DFT results

| crystal | space group | case | method | D(E) averaged from about 0.2 eV below to about 0.2 eV above EF [states/eV per atom] |
|---|---|---|---|---|
| MgScPtAu intermetallic | F-43m | (110)-oriented surface, 6.9-Å-thick slab | GGA-PBEsol | 0.629 |